AgAu7In6Sn2 (space group Pmm2, orthorhombic), neutral Ag-on-Sn antisite (next to 2 Ag and 5 Au), 32-atom cell, from the pure elements / DFT (r2SCAN) (remark: doubtful) / E_form: 0.22 eV
Bi2Sb4Te9 (space group P3m1, trigonal), neutral Sb vacancy defect (site 4 of 4), 45-atom cell, from the pure elements / BLYP+D3 (remark: doubtful: it includes the strain energy of another functional's geometry) / E_form: 1.78 eV